## amorphous InGaZnO4, O atom (bonded to 2 Ga and 1 Zn at 1.84 to 1.97 Å), defect-free, quenched sample 2
LAK on r2SCAN geometries results
remark: such values missed their lab check; a learned potential made the glass
quadrupole coupling C_Q of ¹⁷O: -4.71 MHz

## HfF4(100) plus one HfF4 unit, reaction Hf* + PMe3(g) → Hf(PMe3)* at the added Hf atom (originally bonded to 6 F), 1.52 nm² slab cell
HSE06-D3(BJ)//r2SCAN+rVV10 results
remark: not checked against measurements
reaction energy of the ligand's uptake: -1.60 eV

## atomic I adsorbed on Rh(111)
detailed balance with unit sticking on r2SCAN+rVV10//rev-vdW-DF2 results
remark: the same calculation in rev-vdW-DF2 missed its lab check on binding energies; the slab's lower magnetic state isn't used
log10 of the desorption rate constant in s⁻¹ (200 °C): -23.9
log10 of the desorption rate constant in s⁻¹ (300 °C): -17.2
log10 of the desorption rate constant in s⁻¹ (400 °C): -12.6

## β-Ga2O3, pair made of substitutional C on the O site and substitutional N on the O site, charge 0, spin 1/2, on the O site with 3 Ga at a mean 1.87 Å and the O site with 3 Ga at a mean 1.87 Å, about Cs symmetry, nucleus: C with 1 N at 1.43 Å and 3 Ga at 2.01 to 2.06 Å, part of the defect and with the most spin
r2SCAN on HSE06 geometries results
remark: this charge is never the stable one
net spin on the atom (in its Voronoi cell): 0.492 electrons

## combined attack by HF(aq) and H3O⁺(aq) on the SiON model cluster Si(NH2)3-OSiH3 with rupture of the Si–O bond, reactants plus 3 explicit H2O, preformed etchant complex conc. 1 M, associative mechanism
LC-ωPBE-D3(BJ)/SMD//B3LYP-D4 results
remark: this method missed its lab check; the change with temperature is unreliable; probably overstates the barrier, as another protonated group would leave first
log10 of the Eyring rate per bond in s⁻¹ (80 °C, 1 mol/L of preassociated etchant): -2.5

## gaseous InMe(NH2), name: amido(methyl)indium
ωB97M-V without VV10//ωB97X-D3(BJ) results
dipole moment: 0.61 D

## amorphous HfO2 with 6.7 OH per nm², reaction O-[C3H9Si]* + Hf(NMe2)4 → O-Hf(NMe2)3* + [C3H9Si]NMe2 (Hf(NMe2)4 = tetrakis(dimethylamido)hafnium) at a full inhibitor layer of methoxytrimethylsilane (bound by SiMe3(OMe) + H* → SiC3H9* + CH4O; 2.5 per nm²), 1.19 nm² cell, gas at 10 Pa
transition-state theory on r2SCAN+rVV10 results
remark: not checked against measurements; an unconfirmed saddle; one patch of a glass that a learned potential made; other bonds change too; with estimated vibrations
log10 of the prefactor of the reaction from the adsorbed state in s⁻¹ (250 °C): 7.2
log10 of the rate constant of the reaction from the adsorbed state in s⁻¹ (250 °C): -10.3

## amorphous SiO2 with 4.1 OH per nm², etch step (*O)2SiF2 + HF(g) → (*O)SiF3 + *OH (HF breaking the Si-O back bond), at a site where one Si atom starts bonded to F at 1.58, F at 1.58, O at 1.59, O at 1.61 Å, 1.45 nm² cell
ωB97M-V//r2SCAN+rVV10 results
remark: not checked against measurements; one patch of a glass that a learned potential made; one site of one small amorphous model; the surface is metastable, as it has a lower form
adsorption energy before reaction (negative if bound): -0.31 eV
reaction energy (from the separated reactants to the product): -0.29 eV
reaction energy (from the separated reactants to the product, at the best site found): -0.51 eV

## gaseous Ta(SiMe3)F4⁺, doublet, rearranged, cation of: tetrafluoro(trimethylsilyl)tantalum
ωB97X-D3(BJ) results
zero-point energy: 3.303 eV

## H/Si(111) at a coverage of one H on each first-layer Si, reaction Si-H* + SiCl4 → Si-SiCl3* + HCl (ligand exchange on a hydrogen-ended surface), A_cell = 1.15 nm²
HSE06-D3(BJ)//r2SCAN+rVV10 results
remark: its k-points omit Γ, so the gap may be too wide
lowest unoccupied level of the slab (after the step, with any gaseous product gone, relative to vacuum): -3.77 eV

## Cl solute at the bcc Mo Σ13 (510)[001] STGB, taking the place of molybdenum atoms, 1.32 solute atoms per square nanometre
PBEsol + Landauer transport results
remark: the same calculation in r2SCAN missed its lab check on pure metals' clean boundaries; may not be converged
specific resistance added to the clean boundary's: 0.166 fΩ m²
specific resistance: 0.726 fΩ m²
mean electron reflection probability: 48.0 %
Landauer conductance per area: 0.6609 ×10¹⁵ S/m²

## amorphous Al2O3, reaction Al-O + HCl → Al-Cl + H-O of one molecule with one Al-O bond, at one 1.83 Å bond picked as typical, with the attacked Al bonded to 5 O, and the leaving O to 3 Al at angles of 98° and 107° to the bond, in the product
r2SCAN+rVV10 results
remark: a learned potential made the glass; other bonds change too; the molecule falls apart with no barrier; the attacked bond doesn't fully break
distance from the attacked Al to the leaving O: 1.98 Å
distance from the attacked Al to the molecule's Cl: 2.48 Å
distance from the molecule's Cl to the transferred H: 3.81 Å
distance from the leaving O to the transferred H: 0.97 Å

## the reaction SiHOC(CF3)(CHC(CF3)(O))* → hfac* + SiH* on Ir(111), hfac: hexafluoroacetylacetonate
harmonic transition-state theory on RPBE//rev-vdW-DF2 results
log10 of the forward rate constant in s⁻¹ (200 °C): 9.8
log10 of the forward rate constant in s⁻¹ (300 °C): 10.4
log10 of the forward rate constant in s⁻¹ (400 °C): 10.9
log10 of the backward rate constant in s⁻¹ (300 °C, per site at unit coverages): 11.3

## gaseous Ti(C5Me5)(OMe)2, name: dimethoxo(pentamethylcyclopentadienyl)titanium
ωB97M-V//ωB97X-D3(BJ) results
Ti 3d share of the orbital emptied by vertical ionization: 83 %
Ti 4s share of the orbital emptied by vertical ionization: 10 %
root-mean-square radius of the orbital emptied by vertical ionization: 1.2 Å

## Pt in place of one Rh atom 0.8 Å below the Si-terminated MnP-type RhSi(011) surface, axes b < a < c
rev-vdW-DF2 results
height of Pt above the clean surface's top atoms: -0.63 Å
displacement of Pt from the lattice site: 0.16 Å
distance from Pt to the nearest Si: 2.42 Å
distance from Pt to the nearest Rh: 2.80 Å
Bader charge of Pt: -1.07 e
largest displacement of a host atom: 0.11 Å

## Ni_Pt in free-standing monolayer 1T-PtS2
r2SCAN+rVV10+SOC results
remark: such values missed their lab check
transition level above valence band (-1/-2): 2.72 eV
transition level below conduction band (-1/-2): -0.71 eV
transition level relative to the vacuum level (-1/-2): -3.88 eV